PbSnS2 in C2/m, (010) surface, 6.2 Å film by HSE06 => IP 4.30 eV
BaPd3Ge in Imma, As substituting for Ge, 1 in 6 by rev-vdW-DF2 => density of states within about 0.4 eV of the Fermi energy 0.413 states/eV per atom
NbMoS4 in Pmmn, sheet, 1 layer by HSE06+D3(BJ) => workfunction 6.25 eV
monoclinic KAsF₆ in C2/m, (001) face, 16.8 Å thick film by r2SCAN+rVV10 => IP 10.17 eV
BiF₂Cl, (001) slab, thickness ≈ 14 Å, indices referred to the ordered cell by HSE06 => IP 8.76 eV
tetragonal RhAg₂Zn₅ in I4/mmm, (100) face, 9.8 Å thick film by HSE06 => workfunction 4.34 eV
monoclinic VMo₂ in C2/m by PBEsol => volume per atom 14.5 Å3/atom
rhombohedral Ca₃IrO₆ in R-3 by MACE-MPA-0 (machine-learned potential) => C44 33.44 GPa, Poisson's ratio (Hill) 0.326, vL (polycrystal) 5.489 km s⁻¹, speed of sound (shear waves, polycrystal) 2.787 km s⁻¹, Debye temperature (elastic) 383.8 K
orthorhombic CsPSSe₂ in Immm, (110) face, 11.4 Å thick film by HISS => theoretical minimum vertical band gap 3.006 eV
cubic RuPdGa₂ in Fm-3m, Ga_Pd×, 32-site supercell by MS0 => density of states within about 0.4 eV of the Fermi energy 0.463 states/eV per atom
monoclinic TiV₃O₈ in Pm by LDA => highest spin moment of any atom 1.160 Bohr magnetons
B-Ta₂O₅ in C2/c by M06-2X => theoretical widest DOS gap near the Fermi level EF 7.967 eV, theoretical occupied-unoccupied gap 7.967 eV; vs experiment: Ta2O5 (phase not stated): band gap = 3.9 eV
tetragonal YBiV₂O₈ in I-4m2 by PBEsol => volume per atom 13.7 Å3/atom
hexagonal Mo₂Ga₂C in P6₃/mmc, Al_Ga, 1 out of 16 by LDA => density of states within about 0.4 eV of the Fermi energy 0.430 states/eV per atom
cubic ScPt₇ in Fm-3m, V_Sc×, 32-atom simulation cell, Pt-rich chemical potentials by HSE06 (remark: doubtful: it includes the strain energy of another functional's geometry) => formation energy -0.18 eV
LaYMo2O8 in I-4m2 by r2SCAN => volume per atom 15.2 Å3/atom
monoclinic Zr₂HfTaC₂N₂ in C2/m by HSE06 => theoretical bandgap 0.00 eV
Ni2AlP in P21/c, (010) surface, 13.6 Å film by HISS => density of states within about 0.2 eV of the Fermi energy 0.245 states/eV per atom
VWGeSi3 in Amm2, Fe substituting for W, 1 in 6 by r2SCAN+rVV10 => density of states within about 0.4 eV of the Fermi energy 0.314 states/eV per atom
AuGa5Te8 in C2, neutral Te interstitial, 56-atom cell, from the pure elements by r2SCAN+rVV10+SOC (remark: doubtful: it includes the strain energy of another functional's geometry) => formation energy 1.79 eV
tetragonal AuO in I4₁/a, (110) face, 9.6 Å thick film by WC => IP 6.34 eV
BaZrIr in P4/nmm, (100) surface, 9.3 Å film by LDA => density of states within about 0.2 eV of the Fermi energy 1.199 states/eV per atom
Nb3Ag2 in I4/mmm, (110) surface, 9.5 Å film by HISS => density of states within about 0.2 eV of the Fermi energy 0.507 states/eV per atom
tetragonal Y₄ZrN₅ in I4/m, V_Y×, 30-site supercell by HSE06 => density of states within about 0.4 eV of the Fermi energy 0.001 states/eV per atom
triclinic TaW₃S₇Te in P1, I_S (site 3 of 7), 1 out of 14 by mBEEF (remark: doubtful: it includes the strain energy of another functional's geometry) => substitution energy E_sub 0.92 eV
orthorhombic NiGe in Pnma, (001) face, 8.6 Å thick film by PBEsol => E_surf 1.69 J m⁻²
Ge2SnF8 in C2/m by rVV10 => electron effective mass 1.19 m₀
Mg8Au3Sn2 in Cmmm by PBEsol => Debye temperature (elastic) 249.5 K
ScAlO3 perovskite in Pnma, Se substituting for Al, 1 in 8 by HSE06 => unit-cell parameter a 5.372 Å, unit-cell edge length b 7.178 Å, unit-cell parameter c 4.969 Å, average distance from the dopant site to its 6 nearest neighbors 2.099 Å, ΔV/V (per-atom volumes) 3.558 %
triclinic Pd₈SnAs₂ in P-1 by r2SCAN => unit-cell parameter a 4.806 Å, unit-cell edge length b 5.713 Å, unit-cell parameter c 7.258 Å, calculated density 10.67 g/cc, mean NN distance 2.513 Å, minimum interatomic distance 2.438 Å
tetragonal ordered LiCl₀.₅Br₀.₅ in P-4m2, V_Br×, 32-site supercell by r2SCAN => M_tot per cell 0.999 Bohr magnetons, highest spin moment of any atom 0.007 Bohr magnetons
tetragonal Sr₂AuAg₃Al₄ in P-4m2, V_Al× (site 1 of 3), relative to the pure elements, supercell of 30 atoms by PBEsol => formation energy 1.36 eV